Computed values

| compound | case | functional | remark | result |
|---|---|---|---|---|
| amorphous HfO2 film surface with an areal OH density of 6.7/nm² | reaction C2F3O2* + H2O → CF3COOH + OH* at a full inhibitor layer of CF3COOH (bound by CF3COOH + OH* → C2O2F3* + H2O; 4.2 per nm²), supercell area 1.19 nm², p_gas = 10 Pa | transition-state theory on rev-vdW-DF2//r2SCAN+rVV10 | r2SCAN+rVV10 missed its lab check on layers' densities and losses; a higher saddle may lie on the way; one patch of a glass that a learned potential made | activation energy of the reaction from the adsorbed state, from the local Arrhenius slope at 250 °C 1.51 eV; lg(k/s⁻¹) for the reaction starting from the adsorbed state, 250 °C -2.0; log10(k_rev/s⁻¹) at 250 °C 11.6; decadic logarithm of the reaction probability per incident molecule at 250 °C -9.0 |
| clean ruthenium (0001) surface | reaction [C8H17S]* + Ru(EtCp)2 → EtCp* + [C8H17S]Ru(EtCp) (Ru(EtCp)2 = bis(ethylcyclopentadienyl)ruthenium) at a full inhibitor layer of 1-octanethiol (bound by OctSH → C8H17S* + ½ H2; 5.7 per nm²), supercell area 1.57 nm², p_gas = 10 Pa | transition-state theory on r2SCAN+rVV10 | not checked against measurements; an inhibitor lifts off the surface, over an unknown barrier; from a constrained structure, not a true saddle; with estimated vibrations | activation energy of the reaction from the adsorbed state, from the local Arrhenius slope at 250 °C 7.76 eV; log10 of the forward prefactor in s⁻¹ at 250 °C, with the adsorbed state as the initial state 12.8; lg(k/s⁻¹) for the reaction starting from the adsorbed state, 250 °C -61.9; decadic logarithm of the reaction probability per incident molecule at 250 °C -76.9 |
| clean copper (111) surface | reaction Al(iBu)3 → AlC8H18* + C4H8* + H* (in which further bonds part too; Al(iBu)3 = triisobutylaluminium), supercell area 1.48 nm², p_gas = 10 Pa | transition-state theory on r2SCAN+rVV10 | this method missed its lab check on sticking probabilities; a lower path may exist | activation energy of the reaction from the adsorbed state, from the local Arrhenius slope at 250 °C 0.78 eV; log10 of the forward prefactor in s⁻¹ at 250 °C, with the adsorbed state as the initial state 12.4; lg(k/s⁻¹) for the reaction starting from the adsorbed state, 250 °C 4.8; decadic logarithm of the reaction probability per incident molecule at 250 °C 0.0 |
| bare W(110) | reaction Hf(MeCp)2Me(OMe) → C14H19HfO* + H* (by C-H scission; Hf(MeCp)2Me(OMe) = methoxo(methyl)bis(methylcyclopentadienyl)hafnium) at a full inhibitor layer of butanethiol (bound by BuSH → C4H9S* + ½ H2; 6.1 per nm²), less one molecule per cell,, 1.48 nm² cell, gas at 10 Pa | transition-state theory on r2SCAN+rVV10 | not checked against measurements; an unconfirmed saddle; the reference layer relaxed to a lower form; with estimated vibrations | activation energy of the reaction from the adsorbed state, from the local Arrhenius slope at 250 °C 1.99 eV; log10 of the forward prefactor in s⁻¹ at 250 °C, with the adsorbed state as the initial state 10.7; lg(k/s⁻¹) for the reaction starting from the adsorbed state, 250 °C -8.5; log10(k_rev/s⁻¹) at 250 °C 8.1; decadic logarithm of the reaction probability per incident molecule at 250 °C -21.4 |
| (101)-oriented α-cristobalite SiO2 with single ≡Si–OH groups at a surface concentration of 4.9 nm⁻² | reaction Ru(tmm)(CO)3 → Ru(tmm)(CO)2* + CO (Ru(tmm)(CO)3 = tricarbonyl(trimethylenemethane)ruthenium) at a full inhibitor layer of (dimethylamino)trimethylsilane (bound by SiMe3(NMe2) + H* → SiC3H9* + C2H7N; 2.5 per nm²), supercell area 1.63 nm², p_gas = 10 Pa | transition-state theory on HSE06-D3(BJ)//r2SCAN+rVV10 | not checked against measurements; with estimated vibrations | activation energy of the reaction from the adsorbed state, from the local Arrhenius slope at 250 °C 2.68 eV; lg(k/s⁻¹) for the reaction starting from the adsorbed state, 250 °C -12.1; log10(k_rev/s⁻¹) at 250 °C 8.2; decadic logarithm of the reaction probability per incident molecule at 250 °C -25.8 |
| pristine TiN(100) | reaction Mo(CO)6 → Mo(CO)5* + CO* at a full inhibitor layer of 1-hexyne (bound by BuCCH → C6H9* + ½ H2; 5.6 per nm²), supercell area 1.78 nm², p_gas = 10 Pa | transition-state theory on rev-vdW-DF2//r2SCAN+rVV10 | not checked against measurements; from a constrained structure, not a true saddle; its electronic state is in doubt; the inhibitors move aside, over an unknown barrier; with estimated vibrations | activation energy of the reaction from the adsorbed state, from the local Arrhenius slope at 250 °C 4.21 eV; lg(k/s⁻¹) for the reaction starting from the adsorbed state, 250 °C -30.0 |